At the PET-OMat-S (machine-learned potential) level, GeSi₂O₆ [C222] (under biaxial strain of +2% in the (100) plane) shows an energy relative to the unstrained cell of 6.247 meV/atom and a mean in-plane stress, positive in tension of 3.384 GPa.